Compound  Space group  Case  Theory  Volume [Å³ per atom]
Pb4SnS3Se2  I4/mmm  +3.6% (110) biaxial strain  PBEsol  28.2
In2SnS  Pmm2  -  r2SCAN  31.2
TaNb2As3  Immm  at 3 gigapascals  PBEsol  17.5
CsLiLaRuO6  F-43m  -  r2SCAN  15.6
Li2SiTeO6  R3  -  r2SCAN  9.8
Ir3CuAl6  P3m1  -  r2SCAN  15.4
PbZrN2  R-3m  -  PET-OMAD-S (machine-learned potential)  14.5
Li2SOH2  P1  P1 ordered phase, 58% dissimilar pairs  PBEsol  11.1
KNbN2  Fd-3m  -  PBEsol  21.2
LaZnGeI  R-3m  -  PET-OMat-S+D3(BJ) (machine-learned potential)  28.5
BaMn4InO7  F-43m  -  MACE-MPA-0 (machine-learned potential)  15.2
Hf2Sn3Se10  C2/m  -1.5% (001) biaxial strain  r²SCAN+D3(BJ)  25.6